formula  space group  system  method  remark  isotropic ⁶⁷Zn hyperfine coupling a [MHz]  axial ⁶⁷Zn hyperfine coupling b (A∥ = a + 2b) [MHz]
InGaZnO4  P2/m, no. 10  silver dopant on a gallium site, Ga and Zn ordered in rows, charge -1, spin 1/2, about Cs symmetry, nucleus: Zn with 5 O at 2.00 to 2.13 Å, 3.12 Å from the atom with the most spin, mean of 2 alike  PBEsol on HSE06 geometries  the isotropic part lacks core polarization  -4.96  0.20
ZnO  -  nitrogen–zinc complex (N_O–Zn_i), charge +2, spin 1/2, about C1 symmetry, nucleus: Zn with 3 O at 1.88 to 2.04 Å, 1 N at 2.04 Å and 1 Zn at 2.51 Å, 2.04 Å from the atom with the most spin  HSE06  the isotropic part lacks core polarization  -16.0  2.13